r²SCAN+rVV10 with HSE06 band edges run on As2Se3 (C2/m), Sb on Se's site, on the 4i site with 3 As neighbours at a mean 2.58 Å, with the pure elements as reservoirs (remark: not checked against measurements) finished: formation energy with Fermi level in mid gap = 0.91 eV, most stable charge with Fermi level in mid gap = -1 e